DFT results

According to r2SCAN, Cs$_2$W(O$_2$)$_4$ (cesium tetraperoxotungstate) (space group P2$_1$/c, monoclinic) has a calculated minimum direct energy gap of 2.92 eV and a calculated SOC-corrected band gap of 2.88 eV.
According to HSE06, fassinaite (Pb$_2$(CO$_3$)(S$_2$O$_3$)) has a calculated minimum direct energy gap of 4.09 eV, a calculated SOC-corrected band gap of 3.35 eV and a calculated minimum vertical band gap in the presence of SOC of 3.60 eV.
According to r²SCAN+rVV10, CsLaSnI$_6$ (space group P312, trigonal) has a calculated minimum direct energy gap of 2.87 eV and a calculated SOC-corrected band gap of 2.71 eV.
At the HSE06 level, C$_{16}$H$_{12}$Br$_2$CuN$_2$O$_2$ (space group P-1, triclinic) shows a calculated minimum direct energy gap of 2.78 eV.